DFT results

r2SCAN meta-GGA run on full-Heusler Co2MnAl finished: largest atomic moment = 2.86 μB, magnetisation = 1.06 T, size of the spin polarisation at Fermi level = 37 %, lead of parallel spins over the best other order = 40 meV per magnetic atom; vs experiment: saturation magnetisation = 0.988 T (bulk)
r2SCAN meta-GGA run on Mn6NiZnSn (Cm) finished: largest atomic moment = 3.84 μB, magnetisation = 0.05 T, size of the spin polarisation at Fermi level = 2 %, lead of parallel spins over the best other order = -127 meV per magnetic atom
r2SCAN meta-GGA run on Mn2AsP (Pmmn) finished: largest atomic moment = 3.42 μB, magnetisation = 0.00 T, size of the spin polarisation at Fermi level = 0.0 %, lead of parallel spins over the best other order = -11 meV per magnetic atom
r2SCAN meta-GGA run on Mn2BeAl (Fm-3m) finished: largest atomic moment = 2.35 μB, magnetisation = 1.17 T